According to PBEsol Born charges, the cell's unreacted C-H bonds (11, held in place) around the step C-H* + MoO2Cl2 → C-MoO2Cl* + HCl on H-passivated diamond(111) with a single H on each top-layer C (simulation cell of 0.9 nm²) (remark: not checked against measurements; rough, from few k-points) has a total IR int. of their str. modes (before step, out-of-plane E-field) of 141 km/mol.